First-principles data

Compound	Symmetry	Case	Theory	Volume [Å^3/atom]
ordered Hf0.25Zr0.75C	C2/m	-1.5% biaxial strain parallel to (010)	SevenNet-l3i5 (machine-learned potential)	12.8
Hf2Hg	I4/mmm	-	SevenNet-l3i5 (machine-learned potential)	21.9